Calculated properties

formula & symmetry & system & method & remark & result \\
\hline
amorphous Ga-Zn mixed oxide with a molar Ga-to-Zn ratio of 2:1 & - & Zn atom (bonded to 5 O; 3.20 Å from the defect) at interstitial H (charge -1; as H on metal; nearest metals Ga at 1.6 Å, Ga at 2.1 Å, Ga at 2.9 Å, Zn at 3.1 Å and Zn at 3.2 Å) & DFT (r2SCAN) & such values missed their lab check; a learned potential made the glass; usually not the lowest form at this charge; includes a lasting rearrangement of the glass & quadrupole coupling C_Q of ⁶⁷Zn -13.0 MHz; field-gradient asymmetry η 0.70 \\
formation of the RuBr₃⁺/Cl⁻ ion pair in electron collisions with free RuClBr₃ molecules & - & - & B2GP-PLYP-D3(BJ)//ωB97X-D3(BJ) & not checked against measurements; a ground state's spin is unsure & thermochemical threshold energy at 0 K 8.14 eV \\
Cu(111) (clean surface) & - & reaction HfCp(NMe2)3 → C11H22HfN3* + H* (by C-H scission; HfCp(NMe2)3 = (cyclopentadienyl)tris(dimethylamido)hafnium) at a full inhibitor layer of pivalic acid (bound by tBuCOOH → C5H9O2* + ½ H2; 3.4 per nm²), supercell area of 1.48 nm² & optB88-vdW//r²SCAN+rVV10 & not checked against measurements; a product has no bond to the surface, and might desorb; the inhibitors move aside, over an unknown barrier & reaction energy (from the separated reactants to the adsorbed products) 0.23 eV \\
HfSiO4 & I41/amd & P on Si's site, charge 0, spin 1/2, about C2 symmetry, nucleus: O with 1 P at 1.60 Å and 2 Hf at 2.22 to 2.30 Å, 1.6 Å from the atom with the most spin, mean of 2 alike & hybrid DFT (HSE06) & this charge is never the stable one & isotropic ¹⁷O hyperfine coupling a -18.7 MHz; axial ¹⁷O hyperfine coupling b (A∥ = a + 2b) -4.18 MHz; quadrupole coupling eQVzz/h of ¹⁷O -5.95 MHz; field-gradient asymmetry η 0.41; net spin on the atom (in its Voronoi cell) 0.025 electrons; net s spin on the atom (in its PAW sphere) 0.002 electrons \\